Simulation summary

Calculations on a Ga atom (neighbours O at 1.84, 1.85 and 1.97 Å; nearest metal Zn at 2.80 Å; 2.26 Å from the defect) with the most spin in its sphere at an O vacancy (charge +1; the missing O was bonded to 2 Ga and 2 Zn; nearest metals Ga at 2.2 Å, Ga at 2.3 Å, Zn at 2.4 Å, Zn at 2.6 Å and Ga at 3.5 Å) in gallium zinc oxide (amorphous, 2 Ga per 1 Zn) with r2SCAN meta-GGA (remark: not checked against measurements; a learned potential made the glass; this method's Ga and In couplings were 30 to 70% too small in two measured radicals; the isotropic part lacks core polarization; this form is never the stable one in HSE06) yield a Fermi contact term of the ⁶⁹Ga nucleus of 2164 MHz, a smallest-magnitude principal component of the ⁶⁹Ga HFC tensor of 2094 MHz, a principal value of A(⁶⁹Ga) with the second-largest magnitude of 2099 MHz and a principal ⁶⁹Ga hyperfine coupling constant of largest magnitude of 2299 MHz.

With HSE06 on r2SCAN geometries, we obtain for a Ga atom (neighbours O at 1.82, 1.83 and 1.90 Å; H at 2.20 Å; nearest metal Zn at 2.74 Å; 1.72 Å from the defect) with the most spin in its sphere at an O vacancy holding one H (charge 0; as H on metal; the missing O was bonded to 1 In, 2 Ga and 1 Zn; nearest metals Ga at 1.7 Å, In at 1.8 Å, Ga at 2.1 Å, Zn at 2.6 Å and Zn at 3.6 Å) in non-crystalline In–Ga–Zn oxide with [In]:[Ga]:[Zn] = 1:2:1 (remark: not checked against measurements; a learned potential made the glass; this method's Ga and In couplings were 30 to 70% too small in two measured radicals; the isotropic part lacks core polarization; this form is never the stable one in HSE06) a Fermi contact term of the ⁶⁹Ga nucleus of 1309 MHz, a smallest-magnitude principal component of the ⁶⁹Ga HFC tensor of 1242 MHz, a principal value of A(⁶⁹Ga) with the second-largest magnitude of 1246 MHz and a principal ⁶⁹Ga hyperfine coupling constant of largest magnitude of 1439 MHz.

Calculations on a Ga atom (neighbours O at 1.89, 1.89, 1.90, 1.95 and 2.14 Å; nearest metal Ga at 2.87 Å; 4.27 Å from the defect) at an O vacancy holding one H (charge 0; as H on metal; the missing O was bonded to 3 Ga; nearest metals Ga at 1.6 Å, Ga at 1.8 Å, Ga at 2.0 Å, Ga at 3.2 Å and Ga at 3.4 Å) in amorphous Ga2O3 with r2SCAN meta-GGA (remark: not checked against measurements; a learned potential made the glass; this method's Ga and In couplings were 30 to 70% too small in two measured radicals; the isotropic part lacks core polarization; this form is never the stable one in HSE06) yield a Fermi contact term of the ⁶⁹Ga nucleus of 86.8 MHz, a smallest-magnitude principal component of the ⁶⁹Ga HFC tensor of 83.7 MHz, a principal value of A(⁶⁹Ga) with the second-largest magnitude of 84.1 MHz and a principal ⁶⁹Ga hyperfine coupling constant of largest magnitude of 92.6 MHz.

With r2SCAN meta-GGA, we obtain for a Ga atom (neighbours O at 1.79, 1.85, 1.89 and 1.92 Å; nearest metal Zn at 2.82 Å; 4.07 Å from the defect) at an O vacancy holding one H (charge 0; as H on metal; the missing O was bonded to 1 In, 1 Ga and 1 Zn; nearest metals Zn at 1.7 Å, In at 2.0 Å, Ga at 2.4 Å, Ga at 3.4 Å and Ga at 3.6 Å) in a-InGaZnO4 (cooling rate 3 K/ps) (remark: not checked against measurements; a learned potential made the glass; this method's Ga and In couplings were 30 to 70% too small in two measured radicals; the isotropic part lacks core polarization; this form is never the stable one in HSE06) a Fermi contact term of the ⁶⁹Ga nucleus of 47.8 MHz, a smallest-magnitude principal component of the ⁶⁹Ga HFC tensor of 45.6 MHz, a principal value of A(⁶⁹Ga) with the second-largest magnitude of 45.9 MHz and a principal ⁶⁹Ga hyperfine coupling constant of largest magnitude of 51.7 MHz.

Calculations on a Ga atom (neighbours O at 1.83, 1.84, 1.86 and 1.88 Å; nearest metal Zn at 2.93 Å; 4.13 Å from the defect) at an O vacancy (charge +1; the missing O was bonded to 2 Ga and 1 Zn; nearest metals Ga at 1.6 Å, Zn at 2.0 Å, Ga at 2.5 Å, Ga at 2.8 Å and Ga at 3.2 Å) in amorphous Ga-Zn oxide (Ga:Zn = 5:1) with HSE06 on r2SCAN geometries (remark: not checked against measurements; a learned potential made the glass; this method's Ga and In couplings were 30 to 70% too small in two measured radicals; the isotropic part lacks core polarization; this form is never the stable one in HSE06) yield a Fermi contact term of the ⁶⁹Ga nucleus of 55.8 MHz, a smallest-magnitude principal component of the ⁶⁹Ga HFC tensor of 53.4 MHz, a principal value of A(⁶⁹Ga) with the second-largest magnitude of 54.0 MHz and a principal ⁶⁹Ga hyperfine coupling constant of largest magnitude of 60.1 MHz.

With LAK on r2SCAN geometries, we obtain for a Ga atom (neighbours O at 1.82, 1.86 and 1.95 Å; H at 1.58 Å; nearest metal Ga at 2.91 Å; 1.58 Å from the defect) at an O vacancy holding one H (charge 0; as H on metal; the missing O was bonded to 2 Ga; nearest metals Ga at 1.6 Å, Ga at 1.9 Å, Ga at 2.6 Å, In at 3.2 Å and Ga at 3.5 Å) in indium gallium oxide (amorphous, 1 In per 2 Ga) (remark: not checked against measurements; a learned potential made the glass; it may ionize in a larger cell; the isotropic part lacks core polarization; this form is never the stable one in HSE06) a Fermi contact term of the ⁶⁹Ga nucleus of -204 MHz, a smallest-magnitude principal component of the ⁶⁹Ga HFC tensor of -178 MHz, a principal value of A(⁶⁹Ga) with the second-largest magnitude of -215 MHz and a principal ⁶⁹Ga hyperfine coupling constant of largest magnitude of -219 MHz.

With r2SCAN meta-GGA, we obtain for a Ga atom (neighbours O at 1.79, 1.82, 1.85 and 1.89 Å; nearest metal Ga at 3.08 Å; 3.15 Å from the defect) at interstitial H (charge 0; as H on metal; nearest metals Zn at 1.8 Å, Ga at 2.4 Å, Ga at 2.6 Å, Ga at 3.1 Å and Ga at 3.3 Å) in amorphous In-Ga-Zn oxide (In:Ga:Zn = 1:3:2) (remark: a learned potential made the glass; this method's Ga and In couplings were 30 to 70% too small in two measured radicals; the isotropic part lacks core polarization; this form is never the stable one in HSE06) a Fermi contact term of the ⁶⁹Ga nucleus of -23.5 MHz, a smallest-magnitude principal component of the ⁶⁹Ga HFC tensor of -21.8 MHz, a principal value of A(⁶⁹Ga) with the second-largest magnitude of -23.9 MHz and a principal ⁶⁹Ga hyperfine coupling constant of largest magnitude of -24.9 MHz.

With r2SCAN meta-GGA, we obtain for a Ga atom (neighbours O at 1.81, 1.82 and 1.90 Å; nearest metal Zn at 2.72 Å; 1.73 Å from the defect) with the most spin in its sphere at an O vacancy holding one H (charge 0; as H on metal; the missing O was bonded to 2 Ga and 2 Zn; nearest metals Ga at 1.6 Å, Ga at 1.7 Å, Zn at 2.1 Å, Zn at 2.4 Å and Zn at 2.9 Å) in gallium zinc oxide (amorphous, 1 Ga per 1 Zn) (remark: not checked against measurements; a learned potential made the glass; this method's Ga and In couplings were 30 to 70% too small in two measured radicals; the isotropic part lacks core polarization; this form is never the stable one in HSE06) a Fermi contact term of the ⁶⁹Ga nucleus of 817 MHz, a smallest-magnitude principal component of the ⁶⁹Ga HFC tensor of 777 MHz, a principal value of A(⁶⁹Ga) with the second-largest magnitude of 779 MHz and a principal ⁶⁹Ga hyperfine coupling constant of largest magnitude of 894 MHz.

Calculations on a Ga atom (neighbours O at 1.78, 1.81 and 1.84 Å; nearest metal Ga at 2.82 Å; 1.47 Å from the defect) at an O vacancy (charge +1; the missing O was bonded to 1 In and 2 Ga; nearest metals Ga at 1.5 Å, Ga at 2.0 Å, In at 2.5 Å, Ga at 3.3 Å and Ga at 3.6 Å) in indium gallium oxide (amorphous, 1 In per 5 Ga) with HSE06 on r2SCAN geometries (remark: not checked against measurements; a learned potential made the glass; this method's Ga and In couplings were 30 to 70% too small in two measured radicals; the isotropic part lacks core polarization; this form is never the stable one in HSE06) yield a Fermi contact term of the ⁶⁹Ga nucleus of 549 MHz, a smallest-magnitude principal component of the ⁶⁹Ga HFC tensor of 495 MHz, a principal value of A(⁶⁹Ga) with the second-largest magnitude of 499 MHz and a principal ⁶⁹Ga hyperfine coupling constant of largest magnitude of 654 MHz.

With HSE06 on r2SCAN geometries, we obtain for a Ga atom (neighbours O at 1.81, 1.86 and 1.87 Å; nearest metal Ga at 2.88 Å; 1.9 Å from the defect) at an O vacancy (charge +1; the missing O was bonded to 3 Ga; nearest metals Ga at 1.6 Å, Ga at 1.9 Å, Ga at 2.4 Å, Zn at 3.5 Å and Zn at 3.7 Å) in gallium zinc oxide (amorphous, 1 Ga per 2 Zn) (remark: not checked against measurements; a learned potential made the glass; this method's Ga and In couplings were 30 to 70% too small in two measured radicals; the isotropic part lacks core polarization; this form is never the stable one in HSE06) a Fermi contact term of the ⁶⁹Ga nucleus of 873 MHz, a smallest-magnitude principal component of the ⁶⁹Ga HFC tensor of 815 MHz, a principal value of A(⁶⁹Ga) with the second-largest magnitude of 820 MHz and a principal ⁶⁹Ga hyperfine coupling constant of largest magnitude of 985 MHz.

With LAK on r2SCAN geometries, we obtain for a Ga atom (neighbours O at 1.86, 1.86, 1.86 and 2.15 Å; nearest metal Ga at 2.88 Å; 1.82 Å from the defect) at an O vacancy (charge +1; the missing O was bonded to 2 In and 2 Ga; nearest metals Ga at 1.8 Å, Ga at 1.9 Å, In at 2.6 Å, In at 2.9 Å and Ga at 3.4 Å) in indium gallium oxide (amorphous, 2 In per 1 Ga) (remark: not checked against measurements; a learned potential made the glass; the isotropic part lacks core polarization; this form is never the stable one in HSE06) a Fermi contact term of the ⁶⁹Ga nucleus of 299 MHz, a smallest-magnitude principal component of the ⁶⁹Ga HFC tensor of 269 MHz, a principal value of A(⁶⁹Ga) with the second-largest magnitude of 270 MHz and a principal ⁶⁹Ga hyperfine coupling constant of largest magnitude of 359 MHz.

Calculations on a Ga atom (neighbours O at 1.81, 1.84 and 1.91 Å; nearest metal Ga at 3.04 Å; 1.77 Å from the defect) with the most spin in its sphere at an O vacancy (charge +1; the missing O was bonded to 1 In and 2 Ga; nearest metals Ga at 1.8 Å, Ga at 2.0 Å, In at 2.3 Å, Ga at 3.4 Å and Zn at 3.6 Å) in non-crystalline In–Ga–Zn oxide with [In]:[Ga]:[Zn] = 2:3:1 with LAK on r2SCAN geometries (remark: not checked against measurements; a learned potential made the glass; the isotropic part lacks core polarization; this form is never the stable one in HSE06) yield a Fermi contact term of the ⁶⁹Ga nucleus of 1976 MHz, a smallest-magnitude principal component of the ⁶⁹Ga HFC tensor of 1907 MHz, a principal value of A(⁶⁹Ga) with the second-largest magnitude of 1910 MHz and a principal ⁶⁹Ga hyperfine coupling constant of largest magnitude of 2112 MHz.